Calculated properties

Compound & Symmetry & System & Functional & Remark & Result \\
\hline
RhPd3As8 & R-3 & (0001) surface, 6.9 Å film & DFT-LDA & doubtful: the cells may differ in a second way, such as a distortion that only some of them made, so their differences needn't come from the stated change & E_vac − E_F 5.00 eV \\
YNi2GeP & I4mm & - & HSE & - & DOS within ~0.4 eV of E_F 0.318 states/eV per atom \\